{"compound": "amorphous oxide with a metal composition of In:Ga:Zn = 2:1:3", "system": "O atom (bonded to 4 In and 1 Zn; to 3 In and 1 Zn without the defect; 3.55 Å from the defect) at an O vacancy (charge +2; the missing O was bonded to 2 In and 2 Zn; nearest metals In at 2.3 Å, In at 2.6 Å, Zn at 2.7 Å, Zn at 3.0 Å and Zn at 3.1 Å)", "method": "LAK on r2SCAN geometries", "remark": "such values missed their lab check; a learned potential made the glass", "NQCC C_Q for ¹⁷O [MHz]": 1.60}
{"compound": "unsupported (001) nanosheet comprising 2 cationic layers of m-Hf₀.₅Zr₀.₅O₂ (P21/c)", "system": "interleaved Hf and Zr planes, each face modified by 2 replacement(s) of one O with 2 F per 27 Å² cell", "method": "r2SCAN+rVV10", "remark": "not checked against measurements; the bare film is only metastable", "reaction energy relative to the bare film per O replaced by 2 F, consuming HF and releasing H₂O (negative if favorable) [eV]": -2.590, "shift in bulk-based ionization potential from the bare-slab value (averaged over both surfaces) [eV]": 2.30}
{"compound": "amorphous-phase SnO₂", "system": "reaction Sn-O + CH3OH → Sn-OCH3 + H-O of one molecule with one Sn-O bond, for cleavage of one 1.92 Å bond selected for a low transition-state energy, where the attacked Sn has 6 O neighbors and the departing O has 2 Sn neighbors, with an Sn–O–Sn angle of 140°", "method": "transition-state theory on r2SCAN+rVV10", "remark": "not checked against measurements; a learned potential made the glass; other bonds change too; may be several orders of magnitude too high; the search is unsure in glasses with a metal; rough, as the saddle's unstable mode wasn't resolved; the attacked bond doesn't fully break; no tunnelling or back reaction", "log10 of the reaction rate per bond in s⁻¹ at 25 °C, in equilibrium with the gas at 1 bar": -17.5}
{"compound": "perovskite SrHfO3 with 2 Er for Hf and 1 O vacancy in 8 formula units", "system": "lowest arrangement found, stress-free, space group Pm, pseudocubic axes a ≤ b ≤ c, single domain at 0 K and fixed strain", "method": "r2SCAN+rVV10 with PBEsol's Born charges and ε∞", "remark": "this method missed its lab check", "lowest principal value of the static dielectric constant κ": 22.6, "intermediate principal static relative permittivity": 25.7, "max. principal static k-value": 29.3}